Q: What does r²SCAN give for a (101)-oriented surface of TaNb$_{2}$Ru$_{3}$ (space group Pmma)?
A: The surface energy per unit area is 2.66 J/m^2.

Q: What does r2SCAN+rVV10 give for Na$_{2}$Hf$_{3}$Te$_{6}$ (space group C2/m)?
A: The incompressibility is 35 GPa.

Task: estimate the r²SCAN result for a (111)-oriented surface of TbMgNi (space group Cmcm) (spin polarization neglected).
Answer: work function Φ 3.54 eV

Task: estimate the r²SCAN result for Pr$_{2}$Ir$_{3}$Al (space group P6$_{3}$/mmc).
Answer: density 12.96 g/cm3, signed distance to the hull of all other phases (positive above) -4 meV atom⁻¹ and total DOS at the Fermi energy 0.40 per eV per atom

Task: estimate the GGA-PBEsol result for a (213)-oriented surface of NiRh$_{3}$ (space group I4/mmm).
Answer: surface energy per unit area 2.69 J/m^2

Q: What does r²SCAN give for the (102) surface of ZnSiAsP (space group I212121)?
A: The surface energy per unit area is 0.89 J/m^2.

Q: What does r2SCAN+rVV10, against HSE06's band edges give for a H$_\text{i}$ center in RhSbTe (space group P2$_{1}$3)?
A: The formation energy of interstitial H⁺ with the Fermi level at the valence band maximum is 0.76 eV.

Q: What does r²SCAN give for MgTaIr$_{2}$ (space group Fm$\bar{3}$m)?
A: The density is 15.79 g/cm3, the signed distance to the hull of all other phases (positive above) is 67 meV atom⁻¹, the cohesive energy per atom is 6.57 eV/atom and the total DOS at the Fermi energy is 0.44 per eV per atom.

Task: estimate the HSE result for PbTeO4 (space group Pbcn).
Answer: computed direct band gap 3.42 eV and computed band gap with SOC 3.24 eV

Q: What does r²SCAN give for BiMg$_{32}$Nb$_{15}$O$_{72}$ (space group P3)?
A: The total magnetic moment per atom is 0.00 μ_B/atom.

Task: estimate the r2SCAN+U+rVV10 result for the (111) surface of La4SnO8 (space group C2/m).
Answer: surface energy per unit area 1.05 J/m^2

Q: What does r2SCAN, against HSE06's band edges give for a H$_\text{i}$ center in silver thioarsenate (Ag$_{3}$AsS$_{4}$) (space group Pmn2$_{1}$)?
A: The donor ionization energy is 0.67 eV, the deepest defect energy level (above the VBM or below the CBM, whichever is closer) is 0.67 eV, the E$_{A}$ − E$_{V}$ is 0.89 eV and the formation energy of interstitial H⁺ with the Fermi level at the valence band maximum is 0.25 eV.

Q: What does r2SCAN+rVV10 give for the (0001) surface of La2C (space group R-3m)?
A: The surface energy per unit area is 0.59 J/m^2.

Q: What does band alignment in G0W0 (on r2SCAN's bands) give for a (010)-oriented surface of wolframite indium niobate?
A: The ionization energy (G0W0) is 8.22 eV and the one-shot GW electron affinity at the most stable facet is 3.13 eV.

Q: What does r²SCAN give for Ti$_{4}$AgZn (space group P4/mmm)?
A: The density is 6.09 g/cm3, the signed distance to the hull of all other phases (positive above) is -2 meV atom⁻¹, the cohesive energy per atom is 3.96 eV/atom and the total DOS at the Fermi energy is 0.62 per eV per atom.

Q: What does r²SCAN give for a V$_\text{Cd}$ (q = 0) center in PbCd$_{6}$O$_{8}$ (space group Fm$\bar{3}$m)?
A: The change in net magnetic moment per vacancy is 0.00 μB.

Task: estimate the r²SCAN result for MnFe$_{3}$Al$_{4}$ (space group P4/mmm).
Answer: RMS Fermi velocity v$_{F}$,rms 3.34 10⁵ m/s, ω$_{p}$ (E ∥ a) 3.08 eV, b-axis plasma energy ħω_p 3.08 eV and Drude plasma frequency for E ∥ c 2.73 eV

Q: What does r2SCAN+rVV10 give for Sc$_{2}$PTe (space group R$\bar{3}$m)?
A: The total magnetic moment per atom is 0.00 μ_B/atom.

Q: What does r²SCAN give for β-ZrSi (space group Cmcm)?
A: The modulus of elasticity in shear is 99 GPa and the tensile modulus is 243 GPa.

Q: What does vdW-DF-cx give for a (0001)-oriented surface of Ta$_{2}$CSe$_{2}$ (space group P$\bar{3}$m1)?
A: The work function Φ is 4.98 eV.

Task: estimate the r²SCAN result for HfTiAl (space group P6$_{3}$/mmc).
Answer: formation energy -0.29 eV/atom

Task: estimate the r2SCAN+rVV10 result for the (010) surface of MgHgF4 (space group Cmc21).
Answer: semilocal IP 8.32 eV and χ (semilocal DFT) 5.81 eV

Q: What does r²SCAN give for tetragonal Cu16DyNi47 (space group No. 139)?
A: The formation energy is 0.06 eV/atom.

Task: estimate the r²SCAN result for MgNb$_{3}$Ru$_{4}$ (space group Im$\bar{3}$m).
Answer: density 9.53 g/cm3, signed distance to the hull of all other phases (positive above) 36 meV atom⁻¹, cohesive energy per atom 6.10 eV/atom and total DOS at the Fermi energy 0.46 per eV per atom

Q: What does r2SCAN+D4 give for MoSeS (space group P-3m1)?
A: The density is 5.89 g/cm3 and the signed distance to the hull of all other phases (positive above) is 11 meV atom⁻¹.

Q: What does a fit to the RPA's screening (on r2SCAN's bands) give for Ba3ZnNb2O9 (space group P-3m1)?
A: The range-separation parameter of the model dielectric function is 1.42 Å⁻¹.

Q: What does r²SCAN give for Sr$_{3}$GeO$_{5}$ (space group I4cm)?
A: The incompressibility is 82 GPa.

Q: What does r2SCANh give for Ba$_{16}$Te$_{7}$SO$_{40}$ (space group P$\bar{1}$)?
A: The formation energy is -2.22 eV/atom.

Task: estimate the r²SCAN result for a (041)-oriented surface of SrNiAl$_{2}$ (space group Cmcm) (spin polarization neglected).
Answer: surface energy per unit area 1.02 J/m^2

Q: What does the study of adsorption in HSE06 (starting from r2SCAN's structures) give for a (0001)-oriented surface of ilmenite-type zinc metagermanate (space group R$\bar{3}$) (slab: large)?
A: The E$_{ads}$ of H$_{2}$O (HSE06) is -0.66 eV, the E$_{ads}$ of NH$_{3}$ (HSE06) is -0.93 eV and the ΔE$_{ad}$(H$_{2}$O) − ΔE$_{ad}$(NH$_{3}$) from hybrid DFT (HSE06) is 0.27 eV.

Q: What does HSEsol give for K$_{7}$Ca$_{8}$Bi$_{8}$ZnCl$_{48}$ (space group P1) (remark: the magnetic order is undecided)?
A: The total magnetic moment per atom is 0.01 μ_B/atom.

Task: estimate the r²SCAN result for a (111)-oriented surface of TaMoB$_{2}$ (space group Amm2).
Answer: surface energy per unit area 2.84 J/m^2